amorphous InGaZnO4 with a low mass density of 5.53 g cm⁻³, O atom (bonded to 1 Ga and 2 Zn; 3.14 Å from the defect) at interstitial H (charge -1; as a hydroxyl; nearest metals Zn at 2.4 Å, Zn at 2.5 Å, Zn at 2.6 Å, In at 3.3 Å and Ga at 3.4 Å) / HSE06 on r²SCAN geometries (remark: such values missed their lab check; a learned potential made the glass; it may ionize in a larger cell; metals trap two of the electrons, and in HSE06 such forms are almost never as stable as charge +1; includes a lasting rearrangement of the glass; the sign means little, as η is near 1) / ¹⁷O C_Q: -4.98 MHz